Calculated properties

TASK gives interstitial C near the interface of SiO2 on the polar faces of 4H-SiC (model 3) (0.6 Å into the amorphous SiO2 from interface 2, the C face, (000-1), of 4H-SiC against SiO2, bonded to 1 C + 1 O at charge +2, bonded to 1 C + 1 H + 2 Si at charge -2) (remark: one site in one model; includes a wider rearrangement of the stack; the defect moves or rebonds away from this site; the same calculation in HSE06 missed its lab check) an effective correlation energy U_eff at charge state -1 of 1.48 eV. r²SCAN predicts that an O vacancy in the interfacial region of orthorhombic HfO2(100) on amorphous SiO2 (3.3 Å into the amorphous SiO2 from interface 2, at a site bonded to 2 Si) (remark: one site in one model; the same calculation in HSE06 missed its lab check) has an effective correlation energy U_eff at charge state +1 of -1.10 eV.